According to WC, TlScF6 [R-3] (+3.6% uniaxial strain along [0001], other dimensions held) has a ΔE vs. the undeformed cell of 1.959 meV atom⁻¹ and a tension-positive uniaxial stress of 1.740 GPa.

At the DD-RSH-CAM level, LiMgBN2 [I-4m2] shows a calculated energy band gap of 5.27 eV.

At the TM level, TaNbPt [Fmmm] (remark: doubtful: it includes the strain energy of another functional's geometry) shows a formation enthalpy of -0.40 eV/atom.

At the rev-vdW-DF2 level, Pt2SeS [Fmmm] (-2.25% uniaxial strain along [100]) shows a wavenumber of the lowest-lying optical phonon at the Brillouin zone centre (negative if imaginary) of 59.64 cm-1.